## D03-ordered Fe₃Al
OFR2 results
net magnetic moment: 1.52 μB/atom
expt.: saturation moment per atom = 1.3 μB

## NaZnAs (P4/nmm)
r2SCAN+rVV10 results
net magnetic moment: 0.00 μB/atom